Simulation summary

ωB97M-V//r2SCAN+rVV10 gives the reaction Y(acac)* + F* + Hacac(g) → Y(acac)2* + HF(g) at the added Y atom (originally bonded to 6 F) on YF3(010) with one added YF3 unit (1.66 nm² cell) (remark: not checked against measurements) a ΔE$_{rxn}$ for the ligand-uptake step of -0.12 eV.
PBEsol predicts that Ti substituting for Al at the Al$_{3}$Sc(111)/N-terminated TiN(111) coincidence interface (one solute per 0.87 nm² of interface, lattice-matched at 1:4 surface cells with a 0° twist, mismatch strain of -3.4% and -3.4% taken up by TiN) (remark: not checked against measurements; an idealized interface, with no sites tried inside the TiN) has an E$_{seg}$,min (from a substitutional site in bulk Al$_{3}$Sc, negative if bound) of -1.81 eV.
r2SCAN on HSE06 geometries gives the C-vacancy pair (C$_{\mathrm{Al}}$–Va$_{\mathrm{Al}}$) in corundum (alumina) (charge 0, spin 1, about C1 symmetry, nucleus: O with 4 Al at 1.86 to 2.04 Å, 9.98 Å from the atom with the most spin) (remark: the ground state is unsure) an e²qQ/h for ¹⁷O of 3.02 MHz and a Voronoi atomic spin population ρ of 0.129 electrons.
r2SCAN on r2SCAN+rVV10 geometries gives a surface Ti atom (bonded to 6 O, and to O of the adsorbate; 1.4 Å below the adsorbate-free surface's top heavy atom) beside adsorbed atomic O on bare anatase-phase TiO$_{2}$ (101) substrate (0.86 nm⁻² coverage) a ground-state partial charge on Ti from Bader analysis of 2.28 e and a QTAIM charge of Ti in the presence of the core hole, including the hole's charge of 2.07 e.
DD-RSH-CAM gives interstitial P in h-BN (P63/mmc) (remark: a lower state may be missing; a further charge may be stable; this method missed its lab check) a lowest stable charge state q of -3 e.
PBEsol ΔSCF on HSE06 geometries gives a C atom (bonded to 4 Si at 1.87 to 2.01 Å; 2.9 Å from the defect's centre; 1.5 Å into the 4H-SiC from the interface at the Si face (0001) of 4H-SiC) at a C vacancy (charge 0; 3.8 Å into the 4H-SiC from the interface at the Si face (0001) of 4H-SiC) in a stack of SiO$_{2}$ on 4H-SiC(0001) and (000-1) (remark: atoms' shifts narrowly missed their lab check; one small model of the interface) a C 1s CLS vs. the same atom with the defect absent of 0.13 eV, a C 1s core-level shift in the initial-state approximation, with respect to the same atom in the absence of the defect of 0.34 eV and a final-state term of ΔE$_{B}$(C 1s) relative to the same atom in the defect-free model of -0.21 eV.
r2SCAN ΔSCF on r2SCAN+rVV10 geometries predicts that a C atom (in C6H17HfN2O; bonded to 2 H, N and C; C-N 1.46 Å, C-C 1.53 Å) of the adsorbed product of the step O-Hf(NEtMe)3* + H2O → O-Hf(NEtMe)2(OH)* + HNEtMe (earlier: Hf(NEtMe)4 binds at O-H and loses NEtMe as HNEtMe) on a-InGaZnO$_{4}$ (6.9 OH/nm²) (0.86 nm⁻² coverage) (remark: not checked against measurements; one small patch, and a learned potential made the glass; the surface is metastable, as it has a lower form; the product may have lower forms) has a C 1s core-level shift with respect to C bound to 2 H, N and C in gaseous TEMAH of -1.09 eV, an initial-state component of the C 1s CLS relative to C bonded to 2 H, N and C in gaseous TEMAH of -0.27 eV and a final-state effect on the C 1s core-level binding-energy shift relative to C bonded to 2 H, N and C in gas-phase tetrakis(ethylmethylamido)hafnium (TEMAH) of -0.82 eV.
PBEsol on rescaled r2SCAN geometries gives one Cl atom captured by the Ta monovacancy in tantalum diboride (P6/mmm, no. 191) (Cl with 10 B and 2 Ta neighbors, including Ta vacancy formation, chemical potentials from gaseous Cl$_{2}$ for Cl and the pure element for Ta) (remark: not checked against measurements; the real crystal is probably full of vacancies, unlike this ideal one) an energy of solution ΔE$_{sol}$ (ZPE not included) of 6.71 eV and a ZPE-corrected solution energy (ZPE from r2SCAN) of 6.75 eV.
ωB97M-V//ωB97X-D3(BJ) predicts that the gas-phase protolysis Pt(CH3)2CpCl + HCl → Pt(CH3)CpCl2 + CH4 has an Eckart-barrier tunneling enhancement factor at the highest saddle point at 100 °C of 1.2, an Eckart-barrier tunneling enhancement factor at the highest saddle point at 200 °C of 1.1, an Eckart-barrier tunneling enhancement factor at the highest saddle point at 300 °C of 1.1 and an Eckart-barrier tunneling enhancement factor at the highest saddle point at 400 °C of 1.
HSE06 gives a substitutional Fe impurity at the Ge site in rutile germanium dioxide (P4$_{2}$/mnm, no. 136) (charge +1, spin 3/2, about D2h symmetry, nucleus: Ge with 6 O at 1.87 to 1.97 Å, 3.47 Å from the atom with the most spin, mean of 4 alike) a Voronoi atomic spin population ρ of 0.001 electrons, a net s-electron spin within the atom's projector augmented-wave sphere of 0.001 electrons and a p-projected spin magnetization within the atom's PAW sphere of 0.001 electrons.
HSE06 on r2SCAN geometries predicts that Si-site C at an a-type TED in silicon carbide (P6$_{3}$mc, no. 186) (4H stacking, [0001] line with b = 1/3⟨11-20⟩, glide on (1-100), lowest-energy reconstruction found for the core, single defect per 10.1 Å length of dislocation) (remark: the same calculation in r2SCAN missed its lab check in Si; the core shifts or is rebuilt, so it depends on the defects' spacing; may not be converged with the cell's size; a better reconstructed core would probably bind less) has a segregation energy to the dislocation for charge state 0, sign chosen so that positive means attraction of 4.18 eV.
ωB97M-V//ωB97X-D3(BJ) predicts that the gas-phase protolysis Mo(OH)2Cl2 + H2O → Mo(OH)3Cl + HCl (remark: this method missed its lab check on activation energies; the saddle lies below the separated products) has an enthalpy barrier at 298 K with respect to the free reactants on the triplet potential energy surface of -12.2 kJ mol⁻¹.
rev-vdW-DF2 predicts that an ordered monolayer of the phosphonic acid C12H27O3P (R-PO(OH)2 → RPO3H* + ½ H2, R = dodecyl) on clean tetragonal W$_{2}$N(001) with the β-Mo$_{2}$N structure (molecules packed at 3.64 per nm², 2 to a cell) (remark: not checked against measurements; the uncoated surface has a lower, rebuilt form) has a SAM formation energy per molecule vs the unfunctionalized surface and gas-phase precursor (negative if exothermic) of -4.37 eV and a monolayer formation energy per unit area from the uncoated surface and the gas (negative if favourable) of -15.9 eV/nm².
RPBE predicts that a 3-atom Sn cluster on bare CoSi2(111), ending in a Si-Co-Si trilayer (unreacted with the surface) (remark: the same calculation in r2SCAN+rVV10 missed its lab check) has an energy of the heaped or upright form relative to the flat-lying form of 1.33 eV.
r2SCAN ΔSCF on r2SCAN+rVV10 geometries predicts that a C atom (bonded to H and C, and to Hf of the surface) of intact adsorbed C2H2 on hydroxylated m-HfO$_{2}$(-111) slab with 2.3 singly coordinated and 2.3 bridge-bonded OH groups per nm² of surface (0.76 nm⁻² coverage) (remark: not checked against measurements; a bond of the surface opens) has a C 1s core-level shift (CLS) referenced to the C with H and C as bonded neighbors in isolated gas-phase C$_{2}$H$_{2}$ of -3.70 eV, a ΔE$_{B}$^IS(C 1s) with respect to C bound to H and C in gaseous C$_{2}$H$_{2}$ of -1.23 eV and a final-state term of the C 1s core-level binding energy shift relative to the free C$_{2}$H$_{2}$ molecule, C bonded to H and C of -2.47 eV.
LAK on r2SCAN geometries predicts that In-doped 3C-SiC (F-43m) with 6.25% of the C sites substituted (3.0×10²¹ cm⁻³) (neutral dopants in a periodic supercell, undoped r2SCAN lattice parameters, without SOC) (remark: not checked against measurements; the valence band edge is ill-defined) has a theoretical ⟨E$_{IB}$⟩ − E$_{V}$ of the lowest minority-spin gap impurity band of 1.39 eV, a theoretical bottom of the lowest minority-spin dopant-induced band in the gap, with respect to the VBM of 1.18 eV, a theoretical lowest minority-spin in-gap IB top above the VBM of 1.88 eV, an occupied fraction of the lowest minority-spin defect band inside the band gap of 99 %, a fraction on In of the lowest minority-spin impurity band in the gap of 30 % and a percentage of the lowest-energy minority-spin dopant-induced gap band residing on atoms next to indium of 28 %.